Computed values

clean Si0.5Ge0.5(001) with the 2×1 reconstruction, band of the bend of SiH bonded to two Ge and Si (the lower in wavenumber of 2 such; one mode per cell) at the reacting site after the step BH3(g) → BH2* + H* (at the two atoms of one dimer (bare Si and bare Si)), 2.5 nm² cell by rev-vdW-DF2 (remark: the product may have lower forms) → harmonic wavenumber 526 cm-1
bixbyite-structure In2O3(111) fluorinated to 3.4 F per nm², ligand transfer F* + AlCl(CH3)2 → Cl* + AlF(CH3)2, which hands Cl to a top In atom (originally bonded to 3 O and 3 F), 1.78 nm² cell by ωB97M-V//r²SCAN+rVV10 (remark: not checked against measurements) → reaction energy (from the separated reactants to the separated products) -0.64 eV, reaction energy (from the separated reactants to the adsorbed products, before desorption) -2.87 eV, desorption energy of the gaseous product 2.23 eV
a-Nb2O5, reaction Nb-O + H2S → Nb-SH + H-O of one molecule with one Nb-O bond, at one 1.94 Å bond picked as typical, with the attacked Nb bonded to 7 O, and the leaving O to 2 Nb at an angle of 166° to the bond by PBE0-D3(BJ) on r²SCAN+rVV10 geometries (remark: a learned potential made the glass) → calculated gap of the cell at Γ (before the molecule comes) 4.86 eV, calculated gap of the cell at Γ (with the molecule beside it, before it reacts) 4.26 eV
bilayer of SnSSe (S-Sn-Se from the bottom) sliding from AbC AcB to AbC BaC stacking, sites lettered from the bottom, anions in capitals by optB86b-vdW (remark: not checked against measurements; sensitive to the choice of valence shells) → interlayer binding energy (in AbC BaC stacking) 20.91 meV/Å², sliding barrier (out of AbC BaC stacking) 26.68 meV per unit cell, sliding barrier per area (out of AbC BaC stacking) 2.190 meV/Å², sliding barrier (out of AbC AcB stacking) 16.62 meV per unit cell, peak interlayer shear stress (out of AbC BaC stacking) 488 MPa
RuSi (Pm-3m, no. 221), Li_Si by optB86b-vdW on r²SCAN geometries (remark: not checked against measurements; may not be converged with the cell's size) → solution energy (against bulk Li and bulk Si) -0.70 eV
MoSi2 (I4/mmm, no. 139), chemical (antisite) disorder, long-range order parameter 0.90, where 1 is ordered and 0 random, begun with parallel moments, atoms at rest, averaged over directions, two spin channels in parallel by LDA + Kubo-Greenwood on PBEsol geometries (remark: not checked against measurements; spin mixing could raise it; the true value may be far higher, owing to localization; the host has few or slow carriers, so it may be off severalfold; relaxed without spin) → residual resistivity 419 μΩ cm
MoF6* → MoF5* + F* on Mo(110) already carrying 14.3 × 10¹⁴ Al adatoms/cm², 1.12 nm² cell by optB88-vdW//rev-vdW-DF2 (remark: the same calculation in rev-vdW-DF2 missed its lab check on clean surfaces' barriers; the saddle is mainly another motion than the bond's breaking; the clean surface's value is doubtful; it binds differently on the clean surface) → energy of the transition state less that on the clean surface, both relative to the gas -1.34 eV
monoclinic HfO2, F_O–Ti_Hf complex, on the O site with 3 Hf neighbours at a mean 2.08 Å, net spin 0 μB at charge +1 and 1 μB at charge 0, in a metastable form at charge 0 by DD-r²SCAN (remark: the host also self-traps holes; such values missed their lab check) → vertical emission energy if radiative (hole capture at charge 0) 2.54 eV, vertical photoionization energy (hole release from charge +1) 4.82 eV
intermediate in the gas-phase ligand-exchange reaction IrH3F3 + SiH4 → IrH4F2 + SiH3F, quartet, whose only reacting bonds are the old Ir-F and the new Si-F by ωB97M-V//ωB97X-D3(BJ) (remark: not checked against measurements; a species has a lower, rearranged form; strong spin-orbit coupling is left out; a species is a high-lying quartet, not what would really form) → enthalpy at 298 K relative to the separated reactants -77.0 kJ/mol
alpha-quartz SiO2 (P3221), S on O's site next to S on O's site, charge +1, spin 1/2, about C2 symmetry, nucleus: O with 2 Si at 1.60 to 1.63 Å, 3.06 Å from the atom with the most spin, mean of 2 alike by r²SCAN on HSE06 geometries (remark: in a test radical the isotropic part was over 25% off the all-electron value) → isotropic ¹⁷O hyperfine coupling a -2.43 MHz, axial ¹⁷O hyperfine coupling b (A∥ = a + 2b) -1.25 MHz
the reaction cyclo[CCHCHCHCHCH]* → CHCHCHCHCCH* on Cu(111) by harmonic transition-state theory on optB88-vdW//rev-vdW-DF2 (remark: the same calculation in rev-vdW-DF2 missed its lab check on barriers) → log10 of the forward rate constant in s⁻¹ (200 °C) -14.1, log10 of the forward rate constant in s⁻¹ (300 °C) -9.4, log10 of the forward rate constant in s⁻¹ (400 °C) -6.1, log10 of the backward rate constant in s⁻¹ (300 °C) 6.0
otherwise bare amorphous InGaZnO4 slab carrying 3.4 adsorbed HF per nm², removal of one surface atom as GaF3(g), 1.16 nm² cell by r²SCAN+rVV10 (remark: not checked against measurements; a rebuilt layer, which a real surface needn't reach; an upper bound; one patch of a glass that a learned potential made) → removal energy (at the easiest site found, with any ligands taken from the surface) 6.82 eV